formula & symmetry & system & method & remark & result \\
\hline
GaAs & F-43m & ordered alloy with Zn on 1 of 8 Ga sites, neutral Ga7ZnAs8 cell of symmetry F-43m, in shear on (111) along [11-2], other stresses relaxed & RPBE & - & Cauchy shear stress at 42% shear strain 4.88 GPa \\
gas-phase reaction MoO2(acac)2 → MoO(acac)2 + O & - & acac: acetylacetonate & a collision-limit estimate on ωB97M(2)//PBE0-D3(BJ) with Lindemann falloff & not checked against measurements; a ground state's spin is unsure; the products need a change of spin & log10 of the upper limit to the rate constant in s⁻¹ at 300 °C in 100 Pa of N$_2$ -30.9 \\